Within DFT-r2SCAN, cubic V4AgTe8(001) (space group F-43m) (slab thickness = 5.4 Å) is found to have a nearest-neighbor distance averaged over all atoms of 2.659 Å, a slab thickness d between the centres of the outermost atoms of 3.272 Å and a minimum interatomic distance of 2.602 Å.
Within DFT-r2SCAN, orthorhombic MnRh6Al5(010) (space group Cmmm) (slab thickness = 18.9 Å) is found to have a nearest-neighbor distance averaged over all atoms of 2.551 Å, a slab thickness d between the centres of the outermost atoms of 16.99 Å and a minimum interatomic distance of 2.511 Å.
Within r²SCAN+D3(BJ), a sheet of 2H-SnS2 (space group P-3m1) (5 layers) is found to have a nearest-neighbor distance averaged over all atoms of 2.569 Å, a vertical height h between the lowest and highest atoms of 26.79 Å and a mean interlayer d-spacing of 5.965 Å.
Within DFT-r2SCAN, monoclinic MgHf2S4(001) (space group C2/m) (slab thickness = 16.4 Å) is found to have a nearest-neighbor distance averaged over all atoms of 2.469 Å, a slab thickness d between the centres of the outermost atoms of 16.28 Å and a minimum interatomic distance of 2.298 Å.
Within DFT-r2SCAN, tetragonal scheelite BiVO4(101) (slab thickness = 14.0 Å) is found to have a nearest-neighbor distance averaged over all atoms of 1.798 Å, a slab thickness d between the centres of the outermost atoms of 13.10 Å and a minimum interatomic distance of 1.649 Å.
Within DFT-r2SCAN, orthorhombic SrPd2Sb(001) (space group Pnma) (slab thickness = 9.5 Å) is found to have a nearest-neighbor distance averaged over all atoms of 2.773 Å, a slab thickness d between the centres of the outermost atoms of 8.486 Å and a minimum interatomic distance of 2.566 Å.
Within DFT-HSE06, tetragonal CaAl2Se4(100) (space group I422) (slab thickness = 7.4 Å) is found to have a nearest-neighbor distance averaged over all atoms of 2.486 Å, a slab thickness d between the centres of the outermost atoms of 6.511 Å and a minimum interatomic distance of 2.378 Å.
orthorhombic TiPt2(010) (space group Immm) (slab thickness = 7.5 Å) was studied in DFT-r2SCAN, where its nearest-neighbor distance averaged over all atoms equals 2.612 Å, its slab thickness d between the centres of the outermost atoms equals 5.569 Å and its minimum interatomic distance equals 2.569 Å.
monoclinic SrPt2InSb(010) (space group P21/m) (slab thickness = 4.5 Å) was studied in DFT-r2SCAN, where its nearest-neighbor distance averaged over all atoms equals 2.709 Å, its slab thickness d between the centres of the outermost atoms equals 2.926 Å and its minimum interatomic distance equals 2.606 Å.
Within DFT-PBEsol, rhombohedral Mn2ZnC(11-20) (space group R-3m) (slab thickness = 4.2 Å) is found to have a nearest-neighbor distance averaged over all atoms of 2.043 Å, a slab thickness d between the centres of the outermost atoms of 2.884 Å and a minimum interatomic distance of 1.843 Å.
Within DFT-r2SCAN, orthorhombic Hf3NbCN2(100) (space group Imm2) (slab thickness = 11.1 Å) is found to have a nearest-neighbor distance averaged over all atoms of 2.180 Å, a slab thickness d between the centres of the outermost atoms of 9.306 Å and a minimum interatomic distance of 2.070 Å.
A 2D form of monoclinic ordered Sn0.5Ge0.5Se (space group P21/c) (1 monolayer) was studied in r²SCAN+rVV10, where its nearest-neighbor distance averaged over all atoms equals 2.580 Å, its vertical height h between the lowest and highest atoms equals 2.960 Å, its lattice parameter a equals 4.568 Å and its unit-cell parameter b equals 7.939 Å.
Within DFT-HSE06, rhombohedral Mg2Cd2S3Te(11-20) (space group R3m) (slab thickness = 10.5 Å) is found to have a nearest-neighbor distance averaged over all atoms of 2.488 Å, a slab thickness d between the centres of the outermost atoms of 9.531 Å and a minimum interatomic distance of 2.373 Å.
A (110) film of RuCo2Al (about 8 Å thick, with Pt for the outermost Al) was studied in DFT-PBEsol, where its nearest-neighbor distance averaged over all atoms equals 2.461 Å, its vertical height h between the lowest and highest atoms equals 6.150 Å and its distance from a substituted site to the nearest host atom in the film equals 2.550 Å.
Within DFT-r2SCAN, tetragonal Sc2AgGa(110) (space group P4/mmm) (slab thickness = 9.3 Å) is found to have a nearest-neighbor distance averaged over all atoms of 2.847 Å, a slab thickness d between the centres of the outermost atoms of 7.411 Å and a minimum interatomic distance of 2.780 Å.
Within DFT-r2SCAN, tetragonal ZrTiAs(100) (space group I4/mmm) (slab thickness = 5.6 Å) is found to have a nearest-neighbor distance averaged over all atoms of 2.708 Å, a slab thickness d between the centres of the outermost atoms of 4.065 Å and a minimum interatomic distance of 2.651 Å.
Within DFT-HSE06, the (110) surface of InGaAs2 (space group I-42d) (6.2 Å film) is found to have a nearest-neighbor distance averaged over all atoms of 2.489 Å, a slab thickness d between the centres of the outermost atoms of 4.820 Å and a minimum interatomic distance of 2.421 Å.
Within DFT-r2SCAN, the (11-20) surface of HfTaCN (space group R-3m) (6.3 Å film) is found to have a nearest-neighbor distance averaged over all atoms of 2.095 Å, a slab thickness d between the centres of the outermost atoms of 4.811 Å and a minimum interatomic distance of 2.046 Å.
Within DFT-PBEsol, tetragonal UOS(100) (space group P4/nmm) (slab thickness = 5.6 Å) is found to have a nearest-neighbor distance averaged over all atoms of 2.379 Å, a slab thickness d between the centres of the outermost atoms of 5.288 Å and a minimum interatomic distance of 2.108 Å.
Within DFT-PBEsol, a (010) film of TiRu3Al2 (about 13 Å thick ({110} on the underlying cubic axes), with Ge for the outermost Al) is found to have a nearest-neighbor distance averaged over all atoms of 2.580 Å, a vertical height h between the lowest and highest atoms of 10.51 Å and a distance from a substituted site to the nearest host atom in the film of 2.559 Å.
orthorhombic CsO2Cl(100) (space group Cmcm) (slab thickness = 12.9 Å) was studied in DFT-r2SCAN, where its nearest-neighbor distance averaged over all atoms equals 1.946 Å, its slab thickness d between the centres of the outermost atoms equals 12.18 Å and its minimum interatomic distance equals 1.558 Å.
Within DFT-PBEsol, a (110) film of Hf2RhZn (about 9 Å thick, with Cu for the outermost Rh) is found to have a nearest-neighbor distance averaged over all atoms of 2.734 Å, a vertical height h between the lowest and highest atoms of 7.160 Å and a distance from a substituted site to the nearest host atom in the film of 2.731 Å.
Within DFT-r2SCAN, orthorhombic WTiO4(100) (space group P21212) (slab thickness = 9.3 Å) is found to have a nearest-neighbor distance averaged over all atoms of 1.897 Å, a slab thickness d between the centres of the outermost atoms of 9.442 Å and a minimum interatomic distance of 1.827 Å.
monoclinic Sc6PAs5(010) (space group C2/m) (slab thickness = 5.7 Å) was studied in DFT-r2SCAN, where its nearest-neighbor distance averaged over all atoms equals 2.655 Å, its slab thickness d between the centres of the outermost atoms equals 4.114 Å and its minimum interatomic distance equals 2.573 Å.